Simulation summary

intermetallic VPt14Ni in #123, neutral missing platinum atom (Va(Pt)) (site 4 of 5), 32-atom cell, from the pure elements
functional: GGA-PBEsol
energy of formation: 1.3 eV

intermetallic Ag7Cu2 in #12, neutral boron at an interstitial site (B(i)), 36-atom cell, Cu-rich
functional: PET-MAD-S 1.6 (machine-learned potential)
energy of formation: 1.5 eV

intermetallic Ca2AgGa6Sn in #115, neutral tin-on-gallium antisite defect (Sn(Ga)) (site 3 of 4), 30-atom cell, from the pure elements
functional: r²SCAN
energy of formation: 0.8 eV

InAl5P2As4 in #6, neutral missing arsenic atom (v(As)) (site 3 of 4), 24-atom cell, from the pure elements
functional: r²SCAN
energy of formation: 3.7 eV

intermetallic Ba3LaAu4 in #123, neutral gold-on-lanthanum antisite defect (Au(La)), 32-atom cell, from the pure elements
functional: MS1
remark: doubtful: it includes the strain energy of another functional's geometry
energy of formation: 2.0 eV

Ti4MoC4N in #166, neutral titanium-on-molybdenum antisite defect (Ti(Mo)), 40-atom cell, from the pure elements
functional: PET-MAD-S 1.6 (machine-learned potential)
energy of formation: -2.3 eV

AgSbSe3 in #12, neutral selenium-on-silver antisite defect (Se(Ag)), 30-atom cell, from the pure elements
functional: HSE
remark: doubtful: it includes the strain energy of another functional's geometry
energy of formation: 0.8 eV

Ti9VSi6 in P312, neutral O interstitial, 32-atom cell, from the pure elements
functional: OFR2
remark: doubtful: it includes the strain energy of another functional's geometry
energy of formation: -5.6 eV

indium gallium phosphide (InGa5P6) in #3, neutral indium-on-gallium antisite defect (In(Ga)) (site 2 of 3), 24-atom cell, from the pure elements
functional: SevenNet-l3i5 (machine-learned potential)
energy of formation: 0.5 eV

MnNiSe2O8 in #164, neutral missing selenium atom (v(Se)), 36-atom cell, from the pure elements
functional: SCAN+rVV10
remark: not the ground state; doubtful: it includes the strain energy of another functional's geometry
energy of formation: 7.6 eV

TaW3S5Se3 in #1, neutral missing sulfur atom (v(S)) (site 2 of 5), 24-atom cell, from the pure elements
functional: HSE06+D3(BJ)
remark: doubtful: it includes the strain energy of another functional's geometry
energy of formation: 3.7 eV

intermetallic Mo4NiCuAl10 in #47, neutral missing aluminum atom (v(Al)) (next to 6 Al, 2 Cu and 4 Mo), 32-atom cell, from the pure elements
functional: GGA-PBEsol
energy of formation: 3.1 eV

intermetallic MgScNiCu in #216, neutral magnesium-on-copper antisite defect (Mg(Cu)), 32-atom cell, from the pure elements
functional: AM05
remark: doubtful: it includes the strain energy of another functional's geometry
energy of formation: 0.7 eV

cobalt gold antimonide (Co3AuSb12) in #148, neutral gold-on-antimony antisite defect (Au(Sb)) (next to 2 Co), 32-atom cell, from the pure elements
functional: GGA-PBEsol
energy of formation: 0.8 eV

In4Al4P3As5 in #8, neutral phosphorus-on-arsenic antisite defect (P(As)) (site 2 of 5), 32-atom cell, from the pure elements
functional: PET-OMat-S (machine-learned potential)
energy of formation: -0.1 eV

HgIn2S4 in I41/amd, neutral In vacancy, 28-atom cell, from the pure elements
functional: r2SCAN+D3(BJ)-ATM
energy of formation: 6.1 eV

NdNi2B2C in #139, neutral missing neodymium atom (v(Nd)), 30-atom cell, from the pure elements
functional: PET-OMat-S (machine-learned potential)
energy of formation: 4.2 eV

intermetallic Sr2Ag3GaAl4 in #115, neutral gallium interstitial (Ga(i)), 30-atom cell, from the pure elements
functional: MACE-MPA-0 (machine-learned potential)
remark: doubtful: a label or description may not fit the structure that was computed
energy of formation: 1.1 eV

intermetallic MoPd4 in #87, neutral hydrogen at an interstitial site (H(i)), 30-atom cell, Pd-rich
functional: r²SCAN
energy of formation: 0.1 eV

Y5SiSe4 in #87, neutral missing selenium atom (v(Se)), 30-atom cell, from the pure elements
functional: r²SCAN
energy of formation: 4.5 eV

Pb6Cd2SeTe7 in #6, neutral lead-on-cadmium antisite defect (Pb(Cd)) (next to 6 Te), 32-atom cell, from the pure elements
functional: r2SCAN+rVV10
energy of formation: -0.1 eV

yttrium platinum palladium germanide (Y2Pt3PdGe4) in #115, neutral missing platinum atom (v(Pt)) (4-fold site), 30-atom cell, from the pure elements
functional: r2SCAN+D3(BJ)-ATM
energy of formation: 2.0 eV

intermetallic Nb2CuAl3 in #166, neutral missing aluminum atom (v(Al)), 24-atom cell, from the pure elements
functional: r2SCAN+SOC
remark: doubtful: it includes the strain energy of another functional's geometry
energy of formation: 3.2 eV

TaRhCu2 in I-4m2, neutral Cu vacancy (site 2 of 2), 36-atom cell, from the pure elements
functional: PET-MAD-S 1.6 (machine-learned potential)
energy of formation: 1.4 eV